Calculated properties

crystal & space group & method & lowest optical phonon frequency at Γ (imaginary shown as negative) [cm⁻¹] \\
\hline
tetragonal europium disilicide & I4/mmm & r2SCAN & 172.3 \\
CdGaSn2 & P4/mmm & PBEsol & 37.16 \\